Computed values

InAs (indium arsenide) by LDA (remark: doubtful) → polycrystalline P-wave velocity 3.931 km s⁻¹, transverse acoustic velocity v_T in polycrystalline form 1.901 km s⁻¹, elastic Debye temperature θ_D 209.9 K; vs measured: longitudinal speed of sound 4.2 km/s, transverse speed of sound 2.35 km/s, Debye temperature 249 K (sphalerite, 0 K)
hcp silver (0001) (space group P63/mmc), 7.1 Å thick layer by SevenNet-0 (machine-learned potential) → surface energy 0.74 J/m²; vs measured: Ag (Fm-3m): mean surface energy 1.1 J/m² (solid-vapour, at the melting point)